HSE06 predicts that a Sn-on-Ge substitution in GaFeGe in Fddd (doped with 25% tin) has a density of states within about 0.4 eV of the Fermi level of 0.329 states/eV per atom, a spin polarisation near the Fermi level of -3.60 %, a net spin moment of the cell of 10.46 μB and a largest spin moment on one atom of 2.963 μB.
PBEsol predicts that the PdCoGe₂Si₂(11-20) surface in R3m (4.0-Å-thick slab) has a density of states within about 0.2 eV of the Fermi level of 0.511 states/eV per atom.
HSE06 predicts that a neutral Pt-site vacancy (site 1 of 4) in Al₉Cu₂Pt₄ in P3m1 (45 atoms per supercell) has a density of states within about 0.4 eV of the Fermi level of 0.166 states/eV per atom.
PET-MAD-S 1.6 (machine-learned potential) predicts that neutral Ga on the Sb site in GaY₈Sb₃Te₄ in R-3m (32-site supercell, all Δμ = 0 relative to the elemental phases) has a formation energy of 1.62 eV.
HSE06 predicts that the Ga₂SSeTe(010) surface in Cm (5.8-Å-thick slab) has a calculated smallest direct gap of 2.720 eV.
PBEsol gives a (11-20) film of CuIrS2 (about 14 Å thick (on the ordered crystal's own axes), with Rh for the outermost Ir) (remark: doubtful: the gap is so narrow that the bands may be crossed or inverted) a calculated band gap of 0.13 eV.
PET-OMat-S (machine-learned potential) gives Ir4Pt2Al3Co3 in I4/mmm a formation energy of -0.43 eV/atom.
r2SCAN gives a Ta-on-Zr substitution (next to 3 C and 3 N) in TiZr₂CN₂ in P3m1 (on 1 of 8 sublattice sites) a lattice constant a of 3.195 Å, a lattice constant c of 7.740 Å, a mean distance from the doped site to its 6 nearest neighbours of 2.251 Å and a change in volume per atom of -1.267 %.